DFT (PBEsol) run on Ge at the Σ3 (112)[1-10] symmetric tilt grain boundary in bcc Mo, one solute atom per 0.73 nm² (remark: the same calculation in r2SCAN missed its lab check) finished: segregation energy at the most stable site, relative to a substitutional site in bulk Mo (negative = favorable segregation) = -0.22 eV